Computed values

Compound & Symmetry & Case & Method & Result \\
\hline
Al2Cu2Ni2ZrHf & P-4m2 & - & DFT-r2SCAN & optical reflectivity R at 450 nm 41 %; optical reflectivity R at 550 nm 40 %; optical reflectivity R at 633 nm 44 %; optical reflectivity R at 650 nm 45 % \\
Y6SbP2S3 & C2/m & - & DFT-r2SCAN & ⟨V_Bader⟩(Y) 15.6 Å3; ⟨V_Bader⟩(Sb) 37.2 Å3; ⟨V_Bader⟩(P) 30.8 Å3; ⟨V_Bader⟩(S) 28.9 Å3 \\
C20H16Cl2O4S2 & P-1 & - & r2SCAN+rVV10 & hole mass m_h at 7 degrees from [011] 1.6 m₀; hole effective mass m_h* at 21° from the (100) normal 5.0 m₀; hole mass m_h at 22 degrees from [1−11] 7.2 m₀ \\
Gd2CsF7 & Cmmm & - & r2SCAN shifted to the HSE06 gap & lowest photon energy with direct absorption coefficient α_dir ≥ 1 μm⁻¹ 8.85 eV; calculated absorption threshold measured from the band-gap energy 0.22 eV; lowest photon energy with direct absorption coefficient α_dir ≥ 10 μm⁻¹ 9.54 eV; direct-transition absorption coefficient α(589 nm) 0.00 per μm; ideal solar cell efficiency for a 0.5 μm thick absorber with direct absorption only 0.0 % \\
Ta3P6TeO24 & R3 & - & DFT-r2SCAN & Te 5p orbital occupancy per atom 1.3; centre of gravity of the occupied Te 5p states with respect to the top of the valence band -9.61 eV; O 2p orbital occupancy per atom 4.7; centre of gravity of the occupied O 2p states with respect to the top of the valence band -6.86 eV \\
Pt4RhTa5 & P4/mmm & - & DFT-r2SCAN & absorptive part of the interband relative permittivity at 3 eV 13; absorptive part of the interband relative permittivity at 5 eV 12 \\
PaP & Fm-3m & - & DFT-r2SCAN & absorptive part of the interband relative permittivity at 0.5 eV 55; absorptive part of the interband relative permittivity at 0.75 eV 60; absorptive part of the interband relative permittivity at 1 eV 26; absorptive part of the interband relative permittivity at 1.25 eV 13; absorptive part of the interband relative permittivity at 1.5 eV 12; absorptive part of the interband relative permittivity at 2 eV 5.7 \\
Ba2InAl4Ge3 & P-4m2 & - & DFT-r2SCAN & absorptive part of the interband relative permittivity at 0.5 eV 46; absorptive part of the interband relative permittivity at 0.75 eV 32; absorptive part of the interband relative permittivity at 1 eV 27; absorptive part of the interband relative permittivity at 1.25 eV 22; absorptive part of the interband relative permittivity at 1.5 eV 19; absorptive part of the interband relative permittivity at 2 eV 22 \\
Ga2IrMgBa & P4/mmm & - & DFT-r2SCAN & volume scaling exponent of the magnetic moment 3.63; bulk modulus B 73.5 GPa \\
CdRb2SiS4 & Fddd & - & r2SCAN+rVV10 & EFG V_zz (Rb) 5.31 ×10²¹ V/m²; EFG asymmetry (Rb) 0.49; modulus of the rubidium nuclear quadrupole coupling e²Qq/h 17.1 MHz; highest NQR transition frequency for Rb 8.90 MHz; EFG V_zz (Cd) -6.60 ×10²¹ V/m²; EFG asymmetry (Cd) 0.33 \\
SnAuPt6 & P4/mmm & tin-119 Mössbauer spectra & DFT-r2SCAN & δ(Sn) relative to CaSnO3 or SnO2 1.16 mm/s; nuclear quadrupole splitting of Sn 0.20 mm/s; EFG V_zz (Sn) -2.40 ×10²¹ V/m²; EFG asymmetry (Sn) 0.00 \\
Ga3Sc10Sb3 & P-62m & - & DFT-r2SCAN & ΔE_f -0.81 eV atom⁻¹ \\
FeV6Si & Pm-3 & - & DFT-r2SCAN & unscreened free-electron (Drude) plasma energy 2.71 eV; lowest plasmon energy 20.12 eV; −ε_1/ε_2 at 633 nm 0.19; solar absorptance of an opaque sample 33 %; luminous transmittance T_lum for a 10 nm thin film 14 %; mean ε2 over 800–2500 nm (interband only, no Drude term) 69 \\
MnRbP2S7 & C2 & - & r2SCAN+rVV10 & net magnetization 0.36 μB/atom \\
WTiSr2O6 & P-1 & - & r2SCAN+U & B/G 3.76; compressional wave velocity 6.05 km s⁻¹; shear wave velocity 2.68 km s⁻¹; average sound velocity 3.03 km s⁻¹; characteristic Debye temperature Θ 389 K; theoretical minimum κ_L 1.2 W m⁻¹ K⁻¹ \\
Sr2SnTe3 & Immm & - & r2SCAN+rVV10 shifted to the HSE06 gap & calculated absorption threshold measured from the band-gap energy 0.06 eV; lowest photon energy with direct absorption coefficient α_dir ≥ 10 μm⁻¹ 1.69 eV; direct-transition absorption coefficient α(589 nm) 24 per μm; ideal solar cell efficiency for a 0.5 μm thick absorber with direct absorption only 28.1 % \\